{"compound": "alpha-aluminum(III) oxide", "space_group": "R-3c", "system": "Si_Al", "method": "DD-RSH-CAM", "remark": "the host's gap may be too wide; this method missed its lab check", "(1+/1-) defect level above the top of the valence band [eV]": 8.57, "(1+/1-) defect level below the bottom of the conduction band [eV]": 1.41}
{"compound": "gallium monophosphide (GaP)", "space_group": "F-43m", "system": "tin on a gallium site at an antiphase domain boundary lying on (110), after sliding sideways from the ideal structure, charge +1, relative to its site in the bulk", "method": "HSE06 on r²SCAN geometries (VASP)", "remark": "not checked against measurements", "site energy at 0.9 Å from the fault center with 3 P and 1 Ga neighbors [eV]": -0.324, "relative energy of the site adjacent to 4 phosphorus atoms at a distance of 2.9 Å from the middle of the fault [eV]": -0.014}
{"compound": "bare Mo(110)", "system": "C atom (bonded to 2 H and 2 C; one of 2 alike) of intact adsorbed BuOH, coverage 0.89 per nm²", "method": "RPBE ΔSCF on r²SCAN+rVV10 geometries", "remark": "not checked against measurements", "core-level C 1s binding-energy shift (relative to C bonded to 2 H and 2 C in gaseous BuOH, 1.52 and 1.52 Å from its heavy neighbours, after adding the adsorbate-free surface's work function) [eV]": -0.75}
{"compound": "CHOH adsorbed on Rh(211) precovered with 1.7 hfac per nm²", "system": "1.78 nm² cell, hfac: hexafluoroacetylacetonate", "method": "rev-vdW-DF2", "remark": "this method missed its lab check on clean surfaces; the search may have missed a lower arrangement of the layer", "formation energy referenced to gas-phase CH4, H2O and H2 [eV]": 0.83}
{"compound": "bond-breaking step that turns adsorbed CH3C(CH2)O into adsorbed CH3C(CH)O plus hydrogen adatom on N/Ti-terminated TiN(100)", "method": "harmonic transition-state theory on rev-vdW-DF2", "remark": "this method missed its lab check on barriers", "base-10 logarithm of the forward reaction rate constant in s⁻¹ at 200 °C": -0.4, "base-10 logarithm of the forward reaction rate constant in s⁻¹ at 300 °C": 1.9, "base-10 logarithm of the forward reaction rate constant in s⁻¹ at 400 °C": 3.4, "log₁₀(k_−1/s⁻¹), reverse step, per site with θ = 1 for each reacting adsorbate, T = 300 °C": 10.1}
{"compound": "an isolated pair of neutral Ba atoms", "system": "lowest electronic state found, relative to the separate atoms", "method": "scalar-relativistic MP2", "remark": "not checked against measurements", "energy relative to the separated atoms at R = 2.8 Å [eV]": 1.690}
{"compound": "gas-phase dissociation GeH3(SMe) → GeH2(SMe) + H", "method": "ωB97M-V//ωB97X-D3(BJ)", "remark": "not checked against measurements", "bond dissociation energy D_0 [eV]": 3.39}
{"compound": "electron-attachment-induced fragmentation of gaseous Cu(OH) into OH⁻ and a neutral copper atom", "method": "CCSD(T)//ωB97X-D3(BJ)", "remark": "not checked against measurements", "thermochemical reaction threshold ΔE(0 K) [eV]": 1.47}
{"compound": "isolated neutral Be–Ge atom pair", "system": "lowest electronic state found, relative to the separate atoms", "method": "scalar-relativistic PBE0", "remark": "not checked against measurements", "energy relative to the separated atoms at R = 1.4 Å [eV]": 5.471, "energy relative to the separated atoms at R = 1.5 Å [eV]": 3.013, "energy relative to the separated atoms at R = 1.6 Å [eV]": 1.268, "energy relative to the separated atoms at R = 1.8 Å [eV]": -0.669, "energy relative to the separated atoms at R = 2 Å [eV]": -1.393}
{"compound": "a-SiCN:H (39 at.% H, Si36N22C28H54)", "system": "reaction Si-C + HBr → Si-Br + H-C of one molecule with one Si-C bond, at one 1.87 Å bond picked as typical, with the attacked Si bonded to 1 N and 3 C, and the leaving C to 2 H and 2 Si at angles of 105°, 113° and 117° to the bond", "method": "r²SCAN on r²SCAN+rVV10 geometries", "remark": "the same calculation in r2SCAN+rVV10 missed its lab check on reaction energies; the glass is a bond-switching model", "energy change on reaction, starting from the free gas and the gas-free glass (negative when favoured) [eV]": 0.68}
{"compound": "indium gallium zinc oxide (InGaZnO4)", "space_group": "P2/m", "system": "Zn_Ga–Hf_In, Ga and Zn ordered in rows, charge 0, on the In site with 6 O at 2.17 to 2.23 Å", "method": "r2SCAN", "net atomic charge from Bader analysis for one O atom 3.6 Å from the center of the defect [e]": -1.30, "net atomic charge from Bader analysis for one O atom 4.0 Å from the center of the defect [e]": -1.33, "q_Bader(O) averaged over 2 atoms 4.2 Å from the defect center [e]": -1.30, "q_Bader(Zn) averaged over 2 atoms 4.5 Å from the defect center [e]": 1.34, "net atomic charge from Bader analysis for one O atom 5.9 Å from the center of the defect [e]": -1.31}
{"compound": "an extra Sc atom in amorphous Al2O3", "system": "charge +1, Fermi level at mid-gap, mean over cells' lowest sites", "method": "r2SCAN", "remark": "not checked against measurements; a learned potential made the glass; the glass settled further in some cells; charge or spin leaves the guest in some cells", "E_sol (ref. bulk Sc) [eV]": -1.25, "incorporation energy relative to an isolated Sc atom [eV]": -5.26}
{"compound": "gas-phase ligand exchange Mo((CH3)3CN)2(N(CH3)2)2 + Si2H6 → MoH((CH3)3CN)2(N(CH3)2) + CH3N(CH3)SiH2SiH3", "method": "ωB97X-D3(BJ)", "Mo–H internuclear separation for the new bond in the first-listed product [Å]": 1.72, "Mo-H Mayer BO (bond formed, product 1)": 0.90, "Hirshfeld charge q(Mo) in the first product [e]": 0.65, "d(Si–N) of the new bond in the second product [Å]": 1.72, "second-product Mayer bond order for the newly created Si–N bond": 1.12, "Hirshfeld partial charge on Si at the reaction center of the second product [e]": 0.26}
{"compound": "isolated neutral Ne–Na atom pair", "system": "lowest electronic state found, spin-unrestricted", "method": "scalar-relativistic r²SCAN", "⟨S²⟩ at 2.4 Å": 0.75, "⟨S²⟩ at 2.6 Å": 0.75, "⟨S²⟩ at 2.8 Å": 0.75}
{"compound": "diffusion of the Si vacancy along the coincidence interface of B20 CoSi(001) with two sheets of graphene", "system": "matched at 4:15 surface cells, rotated by 15°, graphene strained by 0.8% and -3%", "method": "r²SCAN+rVV10", "remark": "the same calculation in r2SCAN missed its lab check; an idealized interface; the host has moments that may be an artifact; the defect probably lies lower away from the interface; not relaxed in its magnetic state; the interface was relaxed in a higher electronic state", "migration energy along [100] [eV]": 1.11, "migration energy along [010] [eV]": 1.25, "minimum migration barrier over directions, relative to the bulk value [eV]": 0.00, "migration barrier in the easiest direction minus the bulk's, plus the segregation energy [eV]": -0.26}
{"compound": "Rh_6 on clean β-Si3N4(0001)", "system": "unreacted with the surface", "method": "rev-vdW-DF2", "remark": "the same calculation in r2SCAN+rVV10 missed its lab check; a larger cell may hold a lower, longer shape; rests on an intact structure that is metastable against reacting with the surface; the surface is metastable, as it has a lower form", "energy of the heaped or upright form less the flat-lying form [eV]": 0.91}
{"compound": "β-gallium sesquioxide", "space_group": "C2/m", "system": "O_i–Si_Ga, in its lowest form at each charge", "method": "HSE06", "remark": "not checked against measurements", "(+1/-1) charge transition level above the VBM at -1.5% hydrostatic volume change [eV]": 2.835, "(+1/-1) charge transition level above the VBM at +1.5% hydrostatic volume change [eV]": 2.849, "Fermi level above EV at which the stable charge state changes between +1 and -1, with +2% biaxial strain in the (001) plane [eV]": 2.619, "CTL (+1/-1) referenced to the valence band edge at -1% strain, uniaxial loading along [100] [eV]": 2.842, "CTL (+1/-1) referenced to the valence band edge at +1% strain, uniaxial loading along [100] [eV]": 2.844}
{"compound": "Zr-O bond-breaking step in wet etching of ZrO2 (modeled by the ZrF3-OZr(OH)3 cluster) by liquid water", "system": "3 further explicit waters, in pure water, hydrolysis", "method": "r²SCAN-D4/SMD//B3LYP-D4", "remark": "this method missed its lab check; the change with temperature is unreliable; the metal has fewer neighbors than in many solids, so may react far more easily than its film; the metal may hold too few waters; ωB97M-V's barriers on metals are below measured ones; forms with a further bridge, which can be much lower, were left out", "log10 of the pseudo-first-order Eyring rate constant per bond in s⁻¹ at 80 °C in pure water": 6.4, "log10 of the pseudo-first-order Eyring rate constant per bond in s⁻¹ at 160 °C in pure water": 7.5}
{"compound": "H2O adsorbed on bare InAs(110)", "system": "coverage 0.64 per nm², intact", "method": "HSE06-D3//r²SCAN+rVV10", "remark": "the same calculation in r2SCAN+rVV10 missed its lab check", "adsorption energy (negative if bound) [eV]": -0.82}
{"compound": "gas-phase ion-pair formation e⁻ + YMe → Y⁺ + CH3⁻ + e⁻", "method": "r²SCAN-D4//ωB97X-D3(BJ)", "remark": "not checked against measurements; a ground state's spin is unsure", "thermochemical reaction threshold ΔE(0 K) [eV]": 8.77}
{"compound": "hydroxylated monoclinic ZrO2(-111) facet bearing 4.5 bridging OH groups per square nanometer", "system": "tricarbonyl(trimethylenemethane)ruthenium adsorbed on a full inhibitor layer of butanal (bound by butanal + H* → C4H9O*; 3.0 per nm²), 1.33 nm² cell", "method": "transition-state theory on optB88-vdW//r²SCAN+rVV10", "remark": "not checked against measurements; with estimated vibrations", "Arrhenius activation energy of molecular desorption at 250 °C [eV]": 0.64, "log10 of the rate coefficient for molecular desorption in s⁻¹ at 150 °C": 9.9, "log10 of the rate coefficient for molecular desorption in s⁻¹ at 250 °C": 11.4, "log10 of the rate coefficient for molecular desorption in s⁻¹ at 350 °C": 12.4}
{"compound": "free-OH-terminated a-SiO2 with 5.5 HCl/nm² adsorbed (rearranged structure)", "system": "removal of one surface atom as H2O(g), 1.45 nm² cell", "method": "HSE06//r²SCAN+rVV10", "remark": "not checked against measurements; a rebuilt layer, which a real surface needn't reach; an upper bound; one patch of a glass that a learned potential made", "E_rem, lowest value among the sites found, any ligands sourced from the surface [eV]": 0.44}
{"compound": "otherwise H-covered GaN(0001)", "system": "reaction Cl* + H* → HCl(g) (recombinative desorption) at two neighbouring top atoms (Ga-Cl and Ga-H), H on three top atoms in four, 1.05 nm² cell", "method": "HSE06-D3(BJ)//r²SCAN+rVV10", "remark": "not checked against measurements", "energy change of reaction, final state = separated products [eV]": 3.72}
{"compound": "amorphous indium gallium oxide with an atomic In:Ga ratio of 3:1", "system": "O atom (bonded to 3 In and 1 Ga at 1.90 to 2.30 Å), defect-free, quenched sample 2", "method": "r2SCAN", "remark": "such values missed their lab check; a learned potential made the glass; the sign means little, as η is near 1", "oxygen-17 quadrupolar coupling C_Q [MHz]": -2.01, "quadrupole asymmetry parameter η": 0.95}